According to TASK on r2SCAN geometries, Si-doped GaN (P63mc, 2.08% of N sites substituted, 9.2×10²⁰ cm⁻³) (periodic array of neutral dopants, at the undoped r2SCAN lattice, no spin-orbit coupling) (remark: not checked against measurements; the valence band edge is ill-defined) has a computed mean energy of the minority-spin in-gap impurity band above the valence band maximum of 0.96 eV, a computed low-energy edge of the spin-minority impurity band (IB) in the forbidden gap, measured from the VB top of 0.75 eV, a computed E_top − E_VBM of the minority-spin in-gap impurity band of 1.12 eV, a minority-spin in-gap impurity band filling of 67 %, a Si character of the minority-spin in-gap impurity band of 22 % and a percentage of the dopant-induced minority-spin band in the gap residing on the atoms next to silicon of 27 %. According to TASK on r2SCAN geometries, 4H-SiC (P63mc) with In on 2.78% of the Si sites (1.3×10²¹ cm⁻³) (periodic array of neutral dopants, site beside 4 C (hexagonal), at the undoped r2SCAN lattice, site symmetry 3m, no spin-orbit coupling) (remark: not checked against measurements; another form is close in energy, and other methods may prefer it; its carriers are neither clearly free nor bound; the valence band edge is ill-defined) has a computed mean energy of the minority-spin in-gap impurity band above the valence band maximum of 0.20 eV, a computed low-energy edge of the spin-minority impurity band (IB) in the forbidden gap, measured from the VB top of -0.08 eV, a computed E_top − E_VBM of the minority-spin in-gap impurity band of 0.40 eV, a minority-spin in-gap impurity band filling of 27 %, an In character of the minority-spin in-gap impurity band of 14 % and a percentage of the dopant-induced minority-spin band in the gap residing on the atoms next to indium of 34 %. According to HSE06 on r2SCAN geometries, cubic SiC (3C, F-43m) with 3.12% of the silicon atoms replaced by nitrogen (1.5×10²¹ cm⁻³) (periodic array of neutral dopants, at the undoped r2SCAN lattice, site symmetry 3m, no spin-orbit coupling) (remark: not checked against measurements; the valence band edge is ill-defined) has a computed mean energy of the minority-spin in-gap impurity band above the valence band maximum of 0.40 eV, a computed low-energy edge of the spin-minority impurity band (IB) in the forbidden gap, measured from the VB top of 0.10 eV, a computed E_top − E_VBM of the minority-spin in-gap impurity band of 0.63 eV, a minority-spin in-gap impurity band filling of 100 %, a N character of the minority-spin in-gap impurity band of 24 % and a percentage of the dopant-induced minority-spin band in the gap residing on the atoms next to nitrogen of 24 %. At the LAK on r2SCAN geometries level, cubic SiC (3C, F-43m) with 3.12% of the carbon atoms replaced by boron (1.5×10²¹ cm⁻³) (periodic array of neutral dopants, at the undoped r2SCAN lattice, no spin-orbit coupling) (remark: not checked against measurements; its carriers are neither clearly free nor bound; the valence band edge is ill-defined) shows a computed mean energy of the minority-spin in-gap impurity band above the valence band maximum of 0.17 eV, a computed low-energy edge of the spin-minority impurity band (IB) in the forbidden gap, measured from the VB top of -0.06 eV, a computed E_top − E_VBM of the minority-spin in-gap impurity band of 0.35 eV, a minority-spin in-gap impurity band filling of 60 %, a B character of the minority-spin in-gap impurity band of 18 % and a percentage of the dopant-induced minority-spin band in the gap residing on the atoms next to boron of 18 %.